Simulation summary

We ran r²SCAN+rVV10 on the AbBcA BaCcB → AbBcA CbAaC slide of an α-In2Se3-type In2S3 bilayer, upper layer fourfold side up, lower fourfold side down (with -4% biaxial strain applied, stacking notation starts at the bottom, capitals mark anions) (remark: not checked against measurements; a layer's own planes slip at some shifts, so it may keep its form only by symmetry) and found that its line energy of a shear domain wall in the Frenkel-Kontorova model is 0.692 eV/nm, its tensile domain wall energy γ_DW from the Frenkel-Kontorova model is 1.298 eV/nm and its tensile domain wall thickness in the FK model is 7.66 nm.

When an antiparallel bilayer of CdI2-type CaCl2 sliding from AbC AcB to AbC BaC stacking (stacking written from the bottom layer up, anion sites capitalized) is calculated with rev-vdW-DF2 (remark: not checked against measurements), the line energy of a shear domain wall in the Frenkel-Kontorova model is 0.429 eV/nm, the tensile domain wall energy γ_DW from the Frenkel-Kontorova model is 0.670 eV/nm and the tensile domain wall thickness in the FK model is 4.59 nm.

When a bilayer of MoSSe (S-Mo-Se from the bottom) on MoSSe (Se-Mo-S from the bottom) sliding from AbA BcB to AbA CaC stacking (4 GPa out-of-plane compression, bottom-to-top site notation, anions capitalized) is calculated with LDA (remark: not checked against measurements), the line energy of a shear domain wall in the Frenkel-Kontorova model is 1.635 eV/nm, the tensile domain wall energy γ_DW from the Frenkel-Kontorova model is 2.614 eV/nm and the tensile domain wall thickness in the FK model is 3.62 nm.

We ran LDA on a bilayer of H-MoSeTe (Te-Mo-Se from the bottom) on H-MoSeTe (Se-Mo-Te from the bottom) sliding from AbA BcB to AbA CaC stacking (stacking written from the bottom layer up, anion sites capitalized) (remark: not checked against measurements) and found that its line energy of a shear domain wall in the Frenkel-Kontorova model is 0.967 eV/nm, its tensile domain wall energy γ_DW from the Frenkel-Kontorova model is 1.532 eV/nm and its tensile domain wall thickness in the FK model is 5.66 nm.

When a 0°-aligned GaSe bilayer with one layer shifting laterally from AbbA BccB to AbbA CaaC registry (4 GPa out-of-plane compression, bottom-to-top site notation, anions capitalized) is calculated with LDA (remark: not checked against measurements), the line energy of a shear domain wall in the Frenkel-Kontorova model is 1.297 eV/nm, the tensile domain wall energy γ_DW from the Frenkel-Kontorova model is 2.098 eV/nm and the tensile domain wall thickness in the FK model is 3.63 nm.

We ran LDA on a bilayer of WSSe (S-W-Se from the bottom) on WSSe (Se-W-S from the bottom) sliding from AbA BcB to AbA CaC stacking (with -4% biaxial strain applied, stacking notation starts at the bottom, capitals mark anions) (remark: not checked against measurements) and found that its line energy of a shear domain wall in the Frenkel-Kontorova model is 1.214 eV/nm, its tensile domain wall energy γ_DW from the Frenkel-Kontorova model is 1.892 eV/nm and its tensile domain wall thickness in the FK model is 6.95 nm.